Computed values

Compound	System	Theory	Remark	Result
Si(111), with one H on each top Si atom	reaction Si-H* + SiMe3(NMe2) → Si-SiMe3* + HNMe2 (ligand exchange on a hydrogen-ended surface), 1.15 nm² cell	ωB97M-V//r2SCAN+rVV10	not checked against measurements	ΔE‡ (from the adsorbed state) 1.54 eV; ETS relative to separated reactants 1.08 eV; reverse activation barrier measured from the adsorbed final state 1.29 eV; ΔE‡_overall, largest rise from any state to a subsequent one, desorption step included 1.54 eV
SiO2(0001) (α-quartz, 9.7 geminal SiOH/nm²)	etch step (*O)2SiF2 + CHF3(g) → (*O)SiF3 + *OCHF2 (CHF3 breaking the Si-O back bond), cell area 1.44 nm²	HSE06-D3(BJ)//r2SCAN+rVV10	r2SCAN+rVV10 missed its lab check on barriers	barrier height ΔE‡ above the adsorbed pre-reaction complex 3.22 eV; TS energy relative to isolated reactants 2.94 eV; reverse barrier height 1.24 eV
clean p(2×2)-reconstructed Ge(100) surface with asymmetric dimers	reaction B2H6 → B2H5* + H*, surface cell area 1.28 nm²	rev-vdW-DF2//r2SCAN+rVV10	r2SCAN+rVV10 missed its lab check on barriers; a lower path may exist; other bonds change too	barrier height measured from the adsorbed state 0.62 eV; ETS relative to the separated reactants 0.30 eV
otherwise bare Ge(001)-2×1 surface with a full top layer of Si atoms	reaction SiH3CH3(g) → SiH2CH3* + H* (dissociative adsorption) at the two atoms of one dimer (bare Si and bare Si), 2.56 nm² supercell	rev-vdW-DF2//r2SCAN+rVV10	r2SCAN+rVV10 missed its lab check on barriers	ΔE‡ (from the adsorbed state) 0.36 eV; ETS relative to separated reactants -0.15 eV; activation energy of the reverse reaction 1.88 eV; overall activation energy, largest rise from any state to a later one 0.36 eV
bare TiN(100) surface	reaction SiH(NMe2)3 → SiH(NMe2)2* + NMe2* (dissociative adsorption), 1.16 nm² supercell	r2SCAN+rVV10	this method missed its lab check on barriers; its electronic state is in doubt	ΔE‡ (from the adsorbed state) 0.21 eV; ETS relative to separated reactants -1.18 eV; activation energy of the reverse reaction 0.07 eV; overall activation energy, largest rise from any state to a later one 0.21 eV